At the r2SCAN+rVV10, with independent particles level, rhombohedral HoTi₆Sn₄ [#166] shows a film's extinction coefficient k at 365 nm of 2.18 and a film's refractive index n at 365 nm of 2.72. At the r2SCAN, with independent particles level, cubic ordered Hf₀.₇₅Zr₀.₂₅N [#221] shows a film's extinction coefficient k at 365 nm of 0.89 and a film's refractive index n at 365 nm of 0.58. According to r2SCAN, with independent particles, tetragonal LaFeSi [#129] has a film's extinction coefficient k at 365 nm of 2.24 and a film's refractive index n at 365 nm of 2.42. According to r2SCAN, with independent particles, cubic BaFeO₃ has a film's extinction coefficient k at 365 nm of 1.44 and a film's refractive index n at 365 nm of 0.86. At the r2SCAN, with independent particles level, cubic Na₂Pd₆B [#225] shows a film's extinction coefficient k at 365 nm of 2.31 and a film's refractive index n at 365 nm of 1.50. According to r2SCAN+rVV10, with independent particles, 4Hb-TaS2 [P63/mmc] has a film's extinction coefficient k at 365 nm of 1.03 and a film's refractive index n at 365 nm of 2.81. According to r2SCAN, with independent particles, orthorhombic Mn₂Pt₅Ga [#55] has a film's extinction coefficient k at 365 nm of 2.82 and a film's refractive index n at 365 nm of 2.37. According to r2SCAN, with independent particles, rhombohedral TiNb₂C₂ [#166] has a film's extinction coefficient k at 365 nm of 2.54 and a film's refractive index n at 365 nm of 2.88.